DFT results

A free-standing 2.97 nm thick (110) film of AuAl2 (Fm-3m) (14 atomic layers, 300 K, current along [001]) was studied in PBEsol + non-self-consistent spin-orbit coupling on rescaled r2SCAN geometries (remark: not checked against measurements), where its ballistic conductance per unit width at E − E_F = -0.2 eV equals 20.4 G₀/nm, its ballistic conductance per unit width at E − E_F = -0.1 eV equals 20.0 G₀/nm, its ballistic conductance per unit width at E − E_F = +0.1 eV equals 16.5 G₀/nm and its ballistic conductance per unit width at E − E_F = +0.2 eV equals 17.6 G₀/nm. A freestanding 0.7 nm (100) film of Ru2Si (Pnma) (16-atomic-layer slab, both surfaces Ru-terminated, unrelaxed spacing of 0.18 Å to the subsurface Si layer, T = 300 K, transport along [010]) was studied in PBEsol on rescaled r2SCAN geometries (remark: not checked against measurements; functionals differ widely on its moments), where its ballistic conductance per unit width at E − E_F = -0.2 eV equals 7.42 G₀/nm, its ballistic conductance per unit width at E − E_F = -0.1 eV equals 6.82 G₀/nm, its ballistic conductance per unit width at E − E_F = +0.1 eV equals 7.54 G₀/nm and its ballistic conductance per unit width at E − E_F = +0.2 eV equals 5.73 G₀/nm. Within DFT (r2SCAN), a freestanding 0.89 nm (0001) film of Re (P6_3/mmc) (4-monolayer film, J ∥ [11-20], 300 K) (remark: not checked against measurements) is found to have a Sharvin conductance per unit width of 12.5 G₀/nm, a ballistic conductance normalised to cross-sectional area of 1.09 ×10¹⁵ S/m², a ballistic conductance per area normalized to the bulk value of 0.978 and a σ/σ_bulk (same constant τ) of 1.22. A freestanding 0.69 nm (100) film of NbAs (I4_1md) (4 atomic planes, ordered array of 2.4 O adatoms per nm² on the upper surface, at 300 K, current flow in the [010] direction) was studied in PBEsol + non-self-consistent spin-orbit coupling on rescaled r2SCAN geometries (remark: not checked against measurements; a slightly lower magnetic state may exist), where its ballistic conductance per unit width at E − E_F = -0.2 eV equals 3.63 G₀/nm, its ballistic conductance per unit width at E − E_F = -0.1 eV equals 3.25 G₀/nm, its ballistic conductance per unit width at E − E_F = +0.1 eV equals 1.93 G₀/nm and its ballistic conductance per unit width at E − E_F = +0.2 eV equals 2.67 G₀/nm. A freestanding 1.91 nm (110) film of OsAl (Pm-3m) (9-monolayer film, J ∥ [001], 300 K) was studied in DFT (r2SCAN) (remark: not checked against measurements), where its Sharvin conductance per unit width equals 28.4 G₀/nm, its ballistic conductance normalised to cross-sectional area equals 1.15 ×10¹⁵ S/m², its ballistic conductance per area normalized to the bulk value equals 0.916 and its σ/σ_bulk (same constant τ) equals 0.704. Within DFT (r2SCAN), a freestanding 0.2 nm (11-20) film of Ni2Al3 (P-3m1) (1 monolayer, 300 K, transport along [0001]) (remark: not checked against measurements) is found to have a ballistic conductance per unit width at E − E_F = -0.2 eV of 2.99 G₀/nm, a ballistic conductance per unit width at E − E_F = -0.1 eV of 3.59 G₀/nm, a ballistic conductance per unit width at E − E_F = +0.1 eV of 3.05 G₀/nm and a ballistic conductance per unit width at E − E_F = +0.2 eV of 3.26 G₀/nm. Within RPBE on rescaled r2SCAN geometries, a free-standing 0.8 nm thick (100) film of CuAl2 (I4/mcm) (8 atomic layers, both faces Al-terminated and cut 1.09 Å above the next Al layer, with 3.5 O atoms/nm² adsorbed in an ordered layer on the top face, 300 K, current along [001]) (remark: not checked against measurements; partly reconstructed from the ideal cut) is found to have a Sharvin conductance per unit width of 5.04 G₀/nm, a ballistic conductance normalised to cross-sectional area of 0.479 ×10¹⁵ S/m², a ballistic conductance per area normalized to the bulk value of 0.424, a σ/σ_bulk (same constant τ) of 0.256 and a fraction of the adsorbate-free film's ballistic conductance along the same lattice direction of 0.603. A freestanding 1.7 nm (10-10) film of Co (P6_3/mmc) (16-atomic-layer slab, Co termination on both sides, each cut 0.71 Å above the adjacent layer, 300 K, current ∥ [1-210]) was studied in RPBE on rescaled PBEsol geometries (remark: not checked against measurements), where its ballistic conductance per unit width at E − E_F = -0.2 eV equals 23.8 G₀/nm, its ballistic conductance per unit width at E − E_F = -0.1 eV equals 24.5 G₀/nm, its ballistic conductance per unit width at E − E_F = +0.1 eV equals 25.2 G₀/nm and its ballistic conductance per unit width at E − E_F = +0.2 eV equals 25.7 G₀/nm. A freestanding 1.05 nm (001) film of Ni2Si (Pnma) (18-atomic-layer slab, both surfaces Ni-terminated, unrelaxed spacing of 0.64 Å to the subsurface Si layer, T = 300 K, transport along [100]) was studied in RPBE on rescaled r2SCAN geometries (remark: not checked against measurements), where its Sharvin conductance per unit width equals 5.73 G₀/nm, its ballistic conductance normalised to cross-sectional area equals 0.414 ×10¹⁵ S/m², its ballistic conductance per area normalized to the bulk value equals 0.628 and its σ/σ_bulk (same constant τ) equals 0.474. A freestanding 0.73 nm (100) film of PtAl (P2_13) (6 at. layers, each face Al/Pt-term. and cut 0.92 Å above next Al/Pt layer, ordered O(ads) on top face, 4.2 at./nm², T = 300 K, I ∥ lower-conductance in-plane <100>) was studied in PBEsol on rescaled r2SCAN geometries (remark: not checked against measurements), where its Sharvin conductance per unit width equals 2.87 G₀/nm, its ballistic conductance normalised to cross-sectional area equals 0.305 ×10¹⁵ S/m², its ballistic conductance per area normalized to the bulk value equals 1.46, its σ/σ_bulk (same constant τ) equals 0.810 and its fraction of the adsorbate-free film's ballistic conductance along the same lattice direction equals 0.636. A freestanding 2.2 nm (111) film of Ni (Fm-3m) (11-monolayer film, J ∥ [10-1], 300 K) was studied in RPBE on rescaled PBEsol geometries (remark: not checked against measurements), where its Sharvin conductance per unit width equals 44.4 G₀/nm, its ballistic conductance normalised to cross-sectional area equals 1.53 ×10¹⁵ S/m², its ballistic conductance per area normalized to the bulk value equals 0.875, its σ/σ_bulk (same constant τ) equals 0.838 and its ratio of majority-spin to total ballistic conductance equals 33 %. Within RPBE on rescaled r2SCAN geometries, a free-standing 0.39 nm thick (111) film of HfN (Fm-3m) (3 atomic layers, both faces Hf-terminated, 300 K, current along [10-1]) (remark: not checked against measurements) is found to have a ballistic conductance per unit width at E − E_F = -0.2 eV of 7.37 G₀/nm, a ballistic conductance per unit width at E − E_F = -0.1 eV of 6.43 G₀/nm, a ballistic conductance per unit width at E − E_F = +0.1 eV of 5.20 G₀/nm and a ballistic conductance per unit width at E − E_F = +0.2 eV of 5.59 G₀/nm. Within RPBE on rescaled r2SCAN geometries, a freestanding 0.65 nm (111) film of Al2Sc (Fd-3m) (5-atomic-layer slab, both surfaces Al-terminated, unrelaxed spacing of 1.64 Å to the subsurface Sc layer, T = 300 K, transport along [1-21]) (remark: not checked against measurements; very sensitive to the Fermi level) is found to have a ballistic conductance per unit width at E − E_F = -0.2 eV of 5.24 G₀/nm, a ballistic conductance per unit width at E − E_F = -0.1 eV of 5.85 G₀/nm, a ballistic conductance per unit width at E − E_F = +0.1 eV of 2.54 G₀/nm and a ballistic conductance per unit width at E − E_F = +0.2 eV of 2.59 G₀/nm. Within PBEsol + non-self-consistent spin-orbit coupling on rescaled r2SCAN geometries, a freestanding 1.12 nm (100) film of TaC (Fm-3m) (5-monolayer film, J ∥ [001], 300 K) (remark: not checked against measurements) is found to have a Sharvin conductance per unit width of 13.5 G₀/nm, a ballistic conductance normalised to cross-sectional area of 0.940 ×10¹⁵ S/m², a ballistic conductance per area normalized to the bulk value of 0.992 and a σ/σ_bulk (same constant τ) of 0.770. Within PBEsol on rescaled r2SCAN geometries, a freestanding 1.09 nm (112) film of NbP (I4_1md) (10-atomic-layer slab with inequivalent surfaces, ordered H overlayer adsorbed on the Nb-terminated top at a coverage of 3.4 atoms nm⁻², current in the [1-10] direction at 300 K) (remark: not checked against measurements; functionals differ widely on its moments) is found to have a ballistic conductance per unit width at E − E_F = -0.2 eV of 1.87 G₀/nm, a ballistic conductance per unit width at E − E_F = -0.1 eV of 2.46 G₀/nm, a ballistic conductance per unit width at E − E_F = +0.1 eV of 3.56 G₀/nm and a ballistic conductance per unit width at E − E_F = +0.2 eV of 3.87 G₀/nm. A free-standing 1.18 nm thick (001) film of W2N (I41/amd) (18 atomic layers, both faces W-terminated and cut 0.14 Å above the next N layer, 300 K, current along the more conductive in-plane <100> axis) was studied in DFT (r2SCAN) (remark: not checked against measurements), where its ballistic conductance per unit width at E − E_F = -0.2 eV equals 11.2 G₀/nm, its ballistic conductance per unit width at E − E_F = -0.1 eV equals 12.5 G₀/nm, its ballistic conductance per unit width at E − E_F = +0.1 eV equals 12.0 G₀/nm and its ballistic conductance per unit width at E − E_F = +0.2 eV equals 11.6 G₀/nm. A freestanding 1.19 nm (101) film of MoSi2 (I4/mmm) (12 atomic layers thick, terminated on each side by Si 0.99 Å above the next Mo plane before relaxation, ordered top-side F adsorption at 7.4×10¹⁴ atoms/cm², [010] transport at 300 K) was studied in RPBE on rescaled r2SCAN geometries (remark: not checked against measurements), where its ballistic conductance per unit width at E − E_F = -0.2 eV equals 5.91 G₀/nm, its ballistic conductance per unit width at E − E_F = -0.1 eV equals 5.26 G₀/nm, its ballistic conductance per unit width at E − E_F = +0.1 eV equals 3.73 G₀/nm and its ballistic conductance per unit width at E − E_F = +0.2 eV equals 3.11 G₀/nm. Within PBEsol on rescaled r2SCAN geometries, a free-standing 0.78 nm thick (10-11) film of NbSi2 (P6222) (20 atomic layers, both faces Si-terminated and cut 0.67 Å above the next Si layer, 300 K, current along [1-210]) (remark: not checked against measurements; partly reconstructed from the ideal cut) is found to have a Sharvin conductance per unit width of 1.79 G₀/nm, a ballistic conductance normalised to cross-sectional area of 0.179 ×10¹⁵ S/m², a ballistic conductance per area normalized to the bulk value of 0.496 and a σ/σ_bulk (same constant τ) of 0.332. Within PBEsol + non-self-consistent spin-orbit coupling on rescaled r2SCAN geometries, a freestanding 1.12 nm (110) film of W (Im-3m) (5 atomic planes, ordered array of 7 H adatoms per nm² on the upper surface, at 300 K, current flow in the [001] direction) (remark: not checked against measurements) is found to have a ballistic conductance per unit width at E − E_F = -0.2 eV of 12.3 G₀/nm, a ballistic conductance per unit width at E − E_F = -0.1 eV of 12.7 G₀/nm, a ballistic conductance per unit width at E − E_F = +0.1 eV of 15.2 G₀/nm and a ballistic conductance per unit width at E − E_F = +0.2 eV of 15.4 G₀/nm. Within RPBE on rescaled r2SCAN geometries, a free-standing 3.07 nm thick (111) film of Al3Sc (Pm-3m) (13 atomic layers, with 3.5 F atoms/nm² adsorbed in an ordered layer on the top face, 300 K, current along [10-1]) (remark: not checked against measurements) is found to have a Sharvin conductance per unit width of 14.3 G₀/nm, a ballistic conductance normalised to cross-sectional area of 0.357 ×10¹⁵ S/m², a ballistic conductance per area normalized to the bulk value of 0.635, a σ/σ_bulk (same constant τ) of 0.403 and a fraction of the adsorbate-free film's ballistic conductance along the same lattice direction of 0.948. A freestanding 0.83 nm (101) film of IrSi (Pnma) (12-atomic-layer slab, both surfaces Ir-terminated, unrelaxed spacing of 0.21 Å to the subsurface Si layer, T = 300 K, transport along [10-1]) was studied in RPBE on rescaled r2SCAN geometries (remark: not checked against measurements; functionals differ widely on its moments), where its ballistic conductance per unit width at E − E_F = -0.2 eV equals 3.62 G₀/nm, its ballistic conductance per unit width at E − E_F = -0.1 eV equals 3.90 G₀/nm, its ballistic conductance per unit width at E − E_F = +0.1 eV equals 3.99 G₀/nm and its ballistic conductance per unit width at E − E_F = +0.2 eV equals 4.01 G₀/nm. Within PBEsol + non-self-consistent spin-orbit coupling on rescaled r2SCAN geometries, a freestanding 2.29 nm (100) film of ZrN (Fm-3m) (10-monolayer film, J ∥ [001], 300 K) (remark: not checked against measurements) is found to have a Sharvin conductance per unit width of 28.8 G₀/nm, a ballistic conductance normalised to cross-sectional area of 0.982 ×10¹⁵ S/m², a ballistic conductance per area normalized to the bulk value of 0.933 and a σ/σ_bulk (same constant τ) of 0.839. A freestanding 1.17 nm (001) film of TaAs (I4_1md) (8-atomic-layer asymmetric slab, ordered H adsorption on the Ta-terminated top side at 8.4 × 10¹⁴ atoms/cm², 300 K, conduction along the high-conductance in-plane <100> axis) was studied in PBEsol + non-self-consistent spin-orbit coupling on rescaled r2SCAN geometries (remark: not checked against measurements), where its Sharvin conductance per unit width equals 6.55 G₀/nm, its ballistic conductance normalised to cross-sectional area equals 0.436 ×10¹⁵ S/m², its ballistic conductance per area normalized to the bulk value equals 13.2 and its σ/σ_bulk (same constant τ) equals 11.8. Within DFT (r2SCAN), a freestanding 0.7 nm (110) film of Nb (Im-3m) (3 atomic planes, ordered array of 6.4 N adatoms per nm² on the upper surface, at 300 K, current flow in the [1-1-1] direction) (remark: not checked against measurements) is found to have a ballistic conductance per unit width at E − E_F = -0.2 eV of 8.58 G₀/nm, a ballistic conductance per unit width at E − E_F = -0.1 eV of 8.74 G₀/nm, a ballistic conductance per unit width at E − E_F = +0.1 eV of 8.82 G₀/nm and a ballistic conductance per unit width at E − E_F = +0.2 eV of 9.55 G₀/nm.